Computed values

According to r2SCAN meta-GGA, a Ge–vacancy defect pair (GeGa–VGa) in hexagonal gallium nitride (charge -2, atom: N with 1 Ge at 1.79 Å and 2 Ga at 1.88 Å, 1.8 Å from the defect) has a Bader charge of N (ground state) of -1.58 e and a change in the Bader charge of N (from the perfect crystal) of 0.03 e.
According to r2SCAN meta-GGA, the Al self-interstitial (Al_i) in wurtzite aluminum nitride (charge state -1) has a Bader charge of N (mean over 2 atoms 4.0 Å from the defect's centre) of -2.40 e and a Bader charge of N (one atom 4.2 Å from the defect's centre) of -2.39 e.
According to r2SCAN meta-GGA, a Ge–H defect pair (Ge_Si–H_i) in β-silicon nitride (charge -1, atom: N with 2 Si at 1.70 Å and 1 Ge at 2.03 Å, 1.8 Å from the defect) has a Bader charge of N (ground state) of -2.15 e and a change in the Bader charge of N (from the perfect crystal) of 0.18 e.
According to r2SCAN on r2SCAN+rVV10 geometries, an N atom (bonded to 2 C, and to Ir of the surface) of intact adsorbed pyridine on (2×2)-O_fcc/Ir(111) at θ_O = 0.25 (0.98 nm⁻² coverage) (remark: at best metastable, as a reacted form is lower) has a Bader charge of N (ground state) of -1.24 e, a Bader charge of N (with the core hole, counting its charge) of -1.19 e and an adsorbate's gain of Bader electrons with the core hole (which overstates the charge transfer) of 0.77.
According to r2SCAN on r2SCAN+rVV10 geometries, an N atom (in C6H18N3O3Zr; bonded to 2 C and Zr) of the adsorbed product of the step O-Zr(NMe2)3* + O3 → O-Zr(NMe2)2(NMeCH2-OOOH)* (earlier: Zr(NMe2)4 binds at O-H and loses NMe2 as HNMe2) on hydroxylated m-ZrO2(-111) slab with 4.5 bridge-bonded OH per nm² of surface (0.75 nm⁻² coverage) (remark: the product may have lower forms) has a Bader charge of N (ground state) of -1.29 e, a Bader charge of N (with the core hole, counting its charge) of -1.21 e and an adsorbate's gain of Bader electrons with the core hole (which overstates the charge transfer) of 0.22.
According to r2SCAN meta-GGA, a B–vacancy defect pair (BSi–VN) in sinoite (disilicon dinitride oxide) (charge state 0) has a Bader charge of N (mean over 2 atoms 2.8 Å from the defect's centre) of -2.29 e, a Bader charge of Si (one atom 2.9 Å from the defect's centre) of 3.12 e, a Bader charge of Si (one atom 3.3 Å from the defect's centre) of 3.12 e, a Bader charge of O (one atom 3.4 Å from the defect's centre) of -1.64 e, a Bader charge of Si (one atom 3.4 Å from the defect's centre) of 3.12 e and a Bader charge of Si (one atom 3.5 Å from the defect's centre) of 3.12 e.
At the r2SCAN on r2SCAN+rVV10 geometries level, an N atom (bonded to 2 C and Zr, and to Mo of the surface) of intact adsorbed Zr(NMe2)4 on Mo(110)-(2×1) with 0.5 ML of O in threefold hollow sites (0.89 nm⁻² coverage) (remark: partly dissociated, with a bond stretched by over 18%) shows a Bader charge of N (ground state) of -1.25 e, a Bader charge of N (with the core hole, counting its charge) of -1.20 e and an adsorbate's gain of Bader electrons with the core hole (which overstates the charge transfer) of 0.49.
At the r2SCAN meta-GGA level, an N atom (bonded to 5 Ta at 2.22 to 2.45 Å and 1 Hf at 2.36 Å; in the electrode's outer plane) in a stack of amorphous HfO2 between TaN(001) electrodes (remark: one small model of the interface) shows a Bader charge of N (ground state) of -1.80 e.
According to r2SCAN meta-GGA, an interstitial N atom (N_i) in alpha-quartz silica [#154] (charge -1, atom: N with 1 O at 1.46 Å and 2 Si at 1.70 Å, part of the defect) has a Bader charge of N (ground state) of -1.43 e.
According to r2SCAN on r2SCAN+rVV10 geometries, an N atom (in C6H15HfN2; bonded to 2 C and Hf, and to Hf of the surface; N-C 1.47 to 1.49 Å, N-Hf 2.16 Å, N-surface Hf 2.49 Å) of the adsorbed product of the step O-Hf(NEtMe)3* → O-Hf(NEtMe)(NMeCHMe)* + HNEtMe (earlier: Hf(NEtMe)4 binds at O-H and loses NEtMe as HNEtMe) on (-111)-oriented monoclinic HfO2 after surface hydroxylation (2.3 × 10¹⁴ terminal and 2.3 × 10¹⁴ bridging OH groups/cm²) (0.76 nm⁻² coverage) (remark: the product may have lower forms) has a Bader charge of N (ground state) of -1.32 e, a Bader charge of N (with the core hole, counting its charge) of -1.22 e and an adsorbate's gain of Bader electrons with the core hole (which overstates the charge transfer) of 0.23.
At the r2SCAN on r2SCAN+rVV10 geometries level, an N atom (in C6H6N; bonded to H and C, and to 2 Co of the surface) of the adsorbed product of the step aniline → NHPh* + H* (aniline dissociates at a bond to H) on pristine Co(0001) (1.19 nm⁻² coverage) (remark: the product may have lower forms) shows a Bader charge of N (ground state) of -1.24 e, a Bader charge of N (with the core hole, counting its charge) of -1.23 e and an adsorbate's gain of Bader electrons with the core hole (which overstates the charge transfer) of 0.71.